Calculated properties

r2SCAN gives the (110) surface of Co2NiAg (P4mm) (3.7 Å film) (remark: doubtful: it includes the strain energy of another functional's geometry) a surface formation energy of 1.79 J/m².
PBEsol predicts that RuCo2CuAl4(100) surface (No. 139) (3.9 Å slab) has a surface formation energy of 2.31 J/m².
HSE06 predicts that TiW3(010) surface (No. 71) (4.4 Å slab) (remark: doubtful: it includes the strain energy of another functional's geometry) has a surface formation energy of 3.19 J/m².
r2SCAN gives BaPdInSn2(100) surface (No. 107) (9.7 Å slab) a surface formation energy of 0.67 J/m².
HSE06 gives MnCoB2(010) surface (No. 26) (11.9 Å slab) (remark: doubtful: it includes the strain energy of another functional's geometry) a surface formation energy of 0.95 J/m².
r2SCAN predicts that NaAlSe2(001) surface (No. 12) (11.3 Å slab) has a surface formation energy of 0.48 J/m².
HSE06 predicts that the (110) surface of MgNbPt2 (P4/mmm) (6.1 Å film) (remark: doubtful: it includes the strain energy of another functional's geometry) has a surface formation energy of 2.03 J/m².
r2SCAN gives NbRu5Si4(110) surface (No. 123) (8.2 Å slab) a surface formation energy of 2.10 J/m².
PBEsol predicts that YNi4Sn6(100) surface (No. 121) (10.1 Å slab) has a surface formation energy of 1.00 J/m².
WC predicts that LiGaO2(110) surface (No. 122) (9.5 Å slab) (remark: doubtful: it includes the strain energy of another functional's geometry) has a surface formation energy of 1.45 J/m².
PBEsol predicts that HfPt3Pd4(100) surface (No. 71) (9.8 Å slab) has a surface formation energy of 2.18 J/m².
r²SCAN+D4+SOC gives In3Al2PSb4(11-20) surface (No. 160) (4.4 Å slab) (remark: doubtful: it includes the strain energy of another functional's geometry) a surface formation energy of 0.50 J/m².
r2SCAN gives Hf2FePtSb2(110) surface (No. 122) (4.4 Å slab) a surface formation energy of 1.68 J/m².
PET-OMAD-S (machine-learned potential) gives Al6PAs5(010) surface (No. 8) (12.0 Å slab) a surface formation energy of 0.78 J/m².
r2SCAN predicts that RbLi2InCl6(11-20) surface (No. 148) (12.7 Å slab) has a surface formation energy of 0.22 J/m².
PET-OMAD-S (machine-learned potential) gives the (11-20) surface of alpha-MoB2 (P6/mmm) (4.5 Å film) a surface formation energy of 2.49 J/m².
PBEsol gives the (100) surface of ScAsS (P4/nmm) (10.9 Å film) a surface formation energy of 0.84 J/m².
HSE06 predicts that Pb4O2SBr2(010) surface (No. 12) (4.1 Å slab) has a surface formation energy of 0.22 J/m².
SevenNet-l3i5 (machine-learned potential) predicts that TaWGe2Si2(110) surface (No. 123) (11.6 Å slab) has a surface formation energy of 1.24 J/m².
PET-MAD-S 1.6 (machine-learned potential) predicts that Cs2BiF6(111) surface (No. 225) (10.7 Å slab) has a surface formation energy of 0.11 J/m².
PBEsol+D3 gives BaCaF2(10-10) surface (No. 166) (7.5 Å slab) (remark: doubtful: it includes the strain energy of another functional's geometry) a surface formation energy of 0.57 J/m².
vdW-DF2 predicts that VMoN(100) surface (No. 129) (4.3 Å slab) (remark: doubtful: it includes the strain energy of another functional's geometry) has a surface formation energy of 2.29 J/m².
PBEsol predicts that the (010) surface of Au4Cu5Zn (C2/m) (7.7 Å film) has a surface formation energy of 1.46 J/m².
PBEsol gives CdF2(110) surface (No. 136) (18.1 Å slab) a surface formation energy of 0.43 J/m².
mBEEF predicts that Te(001) surface (No. 221) (13.0 Å slab) has a surface formation energy of 0.13 J/m².
PBEsol gives LaScSe2(11-20) surface (No. 166) (7.9 Å slab) a surface formation energy of 0.95 J/m².
vdW-DF-C09 predicts that Au2Cu(10-10) surface (No. 189) (6.5 Å slab) (remark: doubtful: it includes the strain energy of another functional's geometry) has a surface formation energy of 1.71 J/m².
r2SCAN predicts that Ti3VCN3(11-20) surface (No. 160) (4.4 Å slab) has a surface formation energy of 3.15 J/m².
HSE06 predicts that LaYGeSe(11-20) surface (No. 160) (4.2 Å slab) (remark: doubtful: it includes the strain energy of another functional's geometry) has a surface formation energy of 0.96 J/m².
PBEsol gives CrRu5(010) surface (No. 8) (6.7 Å slab) (remark: doubtful) a surface formation energy of 3.63 J/m².
BEEF-vdW gives TiTa2NbC4(110) surface (No. 99) (8.8 Å slab) (remark: doubtful: it includes the strain energy of another functional's geometry) a surface formation energy of 1.61 J/m².
HSE06 gives the (010) surface of TiMoAl2 (Imm2) (10.5 Å film) (remark: doubtful: it includes the strain energy of another functional's geometry) a surface formation energy of 2.00 J/m².